Simulation summary

r2SCAN with HSE06 band edges gives Mg at the Al position (MgAl) in cubic Ga₇AlAs₈ (No. 216) (atomically ordered alloy, each species in equilibrium with its pure elemental phase) (remark: not checked against measurements) a defect formation energy E^f for a mid-gap Fermi level of 0.32 eV and a stable charge state q at midgap E_F of -1 e.